DFT (r2SCAN) predicts that Y2Mn2Co15 (space group R-3m, rhombohedral) has a net moment of 1.7 μB per atom.

r2SCAN+rVV10 predicts that AgCu3Al4Te8 (space group P1, triclinic) has a density of 5.33 g/cm³, an energy above competing phases of 4 meV/atom and a cohesive energy of 3.55 eV/atom.

r2SCAN+rVV10 gives Y2Rh3Sn5 (space group Cmc2_1, orthorhombic) a shear modulus of 47 GPa and a Young's modulus of 124 GPa.

DFT (r2SCAN) predicts that HfTaB4 (space group P6/mmm, hexagonal) has an energy of formation of -0.9 eV per atom.

DFT (r2SCAN) gives the (021) surface plane of TiIr (space group Cmmm, orthorhombic) a surface energy of 2.0 J/m².

DFT (r2SCAN) gives the (11-20) surface of ZnAlSbTe (space group R3m) an ionization potential of 5.2 eV.

hybrid DFT (HSE06) predicts that CuGaGeTe4 (space group I-4, tetragonal) has a calculated least direct gap of 1.26 eV and a calculated band gap with spin-orbit coupling of 0.53 eV.

r2SCAN+U, scaled to measurement gives SrZn2O3 (space group Immm, orthorhombic) an energy of Mn²⁺'s emission from r2SCAN+U of 1.69 eV.